compound & symmetry & theory & average electron effective mass [m₀] \\
\hline
LaNiSb & F-43m & DFT-PBEsol & 0.53 \\
Zn3HgCd2S6 & P3m1 & OFR2 & 0.13 \\
LiNa2I3Br6 & C2/m & DFT-HSE06 & 0.39 \\
MgZnCdO3 & P1 & MVS & 0.25 \\
Ba3SiS4O & R3m & DFT-PBEsol & 0.71 \\
In2SnTe5 & P1 & mBJ & 0.56 \\
HgSnBaO2Cl2 & Cm & mBEEF & 1.13 \\
GaAlIn2B2P6 & P1 & AM05 & 0.35 \\